Simulation summary

crystal	symmetry	method	remark	ΔE_mix vs. P42/mnm CoIn3 and P42/mnm NiIn3 [meV/atom]
CoNiIn6	Pmn21	DFT (LDA)	doubtful: it includes the strain energy of another functional's geometry	1.049